{"formula": "BaMgTiF₇", "sg": "P2₁/c", "xc": "r2SCAN+U", "nearest neighbours (Ti–F) [Å]": 1.89, "nearest neighbours (Mg–F) [Å]": 1.90, "nearest neighbours (Ba–F) [Å]": 2.61}